the aqueous cleavage of the Ga-O bond of Ga(OH)2(H2O)-OGa(OH)2(H2O) (a cluster model of Ga2O3) by HCl, 3 further explicit waters, etchant at 1 mol/L, its parts already together, a path on which the metal first binds the new group / B3LYP-D4/C-PCM (remark: this method missed its lab check; the metal has fewer neighbors than in many solids, so may react far more easily than its film; the metal may hold too few waters; ωB97M-V's barriers on metals are below measured ones; forms with a further bridge, which can be much lower, were left out) / free energy rise between the two structures that determine the ωB97M-V barrier (25 °C) 35.4 kJ/mol
orthorhombic Sc2Pt3Si2 [Pbam], after r2SCAN structural relaxation, unit cell with c < a < b / LAK + Boltzmann transport with a constant mean free path (remark: not checked against measurements) / transverse orbital magnetoresistance ratio averaged over three axes for field times mean free path of 100 T nm 1.2 % / transverse orbital magnetoresistance ratio averaged over three axes for field times mean free path of 1000 T nm 43 % / longitudinal orbital magnetoresistance Δρ/ρ at Bℓ = 100 T nm, averaged over three axes 0.23 % / longitudinal orbital magnetoresistance Δρ/ρ at Bℓ = 1000 T nm, averaged over three axes 7.8 %
bare GaN(11-20) surface, reaction Mg(C5H5)2(g) → MgC5H5* + C5H5* (dissociative adsorption; MgC5H5 goes to the Ga atom and C5H5 to the N atom) at two bonded surface atoms (bare Ga and bare N), in-plane supercell area 1.14 nm² / HSE06-D3(BJ)//r²SCAN+rVV10 (remark: not checked against measurements; one fragment hasn't reached its own site) / ΔE_rxn from the separated reactants to the product -1.67 eV
CHOH adsorbed on Ru(10-15) / rev-vdW-DF2 / d_min(C–Ru), adsorbate C to surface Ru 2.05 angstrom / r(C–H) within the adsorbate 1.11 angstrom / r(C–O) within the adsorbate 1.38 angstrom / r(O–H) within the adsorbate 0.99 angstrom
H_ad on the (111) face of Rh, lowest-energy site at a coverage of 1.8 H/nm² / RPBE on rescaled rev-vdW-DF2 geometries (remark: the same calculation in rev-vdW-DF2 missed its lab check on pure metals) / ΔE_ads for ½ H2(g) + * → H* (negative if exothermic) -0.38 eV
the second transition state in the aqueous cleavage of the Si-O bond of Si(OSiH3)F2-OSiH3 (a cluster model of SiO2) by HF, 2 further explicit waters, etchant at 1 mol/L, associative path; at this point: H transfer / B3LYP-D4/C-PCM / interatomic distance r(Si-O) for the bond to the departing group 1.813 angstrom / modulus of the imaginary frequency ω_i 542 cm⁻¹
GeH4 precursor or reactant on a fluorinated monoclinic ZrO2(-111) surface with 18.0 fluorine atoms per nm², molecular adsorption, coverage 0.75 nm⁻² / r²SCAN+rVV10 (remark: not checked against measurements; the surface is metastable, as it has a lower form) / ΔE_ads (negative means binding) -0.31 eV
gas-phase reaction Al(CH3CH(CH3)O)(CH3)2 + Si(NH2)4 → Al(CH3CH(CH3)O)(CH3)(NH2) + Si(CH3)(NH2)3, second reactant: a molecular model of an amino group; surface modeled: silicon nitride / r²SCAN-D4//ωB97X-D3(BJ) (remark: not checked against measurements; another of the model's groups binds in the highest saddle, which may lie too low) / ΔH‡(298 K) relative to separated reactants on the singlet surface 24.7 kJ/mol